Computed values

Ge$_2$Si$_2$Ti$_3$Zr in Pm by DFT-r2SCAN -> Zr-site bond length averaged over the 7 nearest neighbours 2.754 Å